{"compound": "Si(001)-(2×1):Cl at an in-plane strain of +1.5%", "system": "reaction H2(g) + Cl* → H* + HCl(g) (exchange with a surface group; the two bonds swap partners) at a surface Si atom, 2.44 nm² cell", "method": "ωB97M-V//r2SCAN+rVV10", "remark": "not checked against measurements", "activation barrier from the adsorbed state [eV]": 2.01, "ETS relative to separated reactants [eV]": 1.98, "barrier for the back reaction of the adsorbed products [eV]": 1.37}
{"compound": "α-cristobalite SiO₂(101) with 4.9 ≡Si-OH per nm² (one OH per surface Si bearing it)", "system": "etch step (*NH)3SiF + HCl(g) → (*NH)2SiClF + *NH2 (HCl breaking the Si-N back bond; NH in place of three of the site's O neighbours), 1.63 nm² cell", "method": "ωB97M-V//r2SCAN+rVV10 with a CCSD(T) cluster correction", "remark": "r2SCAN+rVV10 missed its lab check on barriers; a higher saddle may lie on the way; the saddle covers only a later part of the step", "intrinsic activation energy (relative to the adsorbed reactant) [eV]": 0.84, "transition state energy with respect to the separated reactants [eV]": 0.40, "Ea,overall (largest rise from any state to a later one) [eV]": 0.84}